According to r2SCAN-L, hexagonal NbCu2 (P6/mmm, No. 191) has a density of states within about 0.4 eV of the Fermi level of 0.383 states/eV per atom.